First-principles data

According to optB88-vdW//rev-vdW-DF2, the surface reaction AlH3Cl(ads) + TiCl3(ads) → TiHCl3(ads) + AlH2Cl(ads) on Al-terminated Al3Ti(110) (remark: this method puts whole depositions too far uphill) has a reaction energy relative to isolated adsorbed species, without coadsorbate interactions of -0.52 eV.